crystal; space group; system; functional; remark; result
HfCo2B2; I4/mmm; -; DFT-LDA; -; density of states within about 0.4 eV of the Fermi energy 0.465 states/eV per atom
NiPt5As; #47; Ga substituting for As, 1 in 4; r2SCAN meta-GGA; doubtful: the run may have ended in a false, metastable or unconverged electronic or spin state; ΔE_sub -0.87 eV